Simulation summary

With HSE06, we obtain for Rb2PtBr4 (space group I4/mmm, tetragonal) a theoretical band gap E_g of 3.0 eV.